HSE06 on r2SCAN geometries run on low-density amorphous structure of InGaZnO4 at 5.53 grams per cubic centimetre, O atom (bonded to 1 In, 1 Ga and 1 Zn at 1.85 to 2.10 Å), defect-free, quenched sample 3 (remark: such values missed their lab check; a learned potential made the glass) finished: ¹⁷O quadrupole coupling constant (C_Q) = 5.76 MHz